Calculated properties

formula	system	functional	remark	binding energy E_b of the oxygen 1s level with respect to the vacuum level of the surface without adsorbates (calibrated to one measured line) [eV]	binding energy offset of the oxygen 1s photoemission peak from the substrate's own peak [eV]
bare monoclinic HfO2(001)	O atom (in C6H15O3Si; bonded to C and Si) of reacted Si(OEt)4 (split into C6H15O3Si (on Hf and O) and C2H5O (on Hf)), coverage 0.95 per nm²	PBEsol ΔSCF on r²SCAN+rVV10 geometries	its lab check passed, but had no case like this; the surface is metastable, as it has a lower form; other products may be lower	538.68	2.50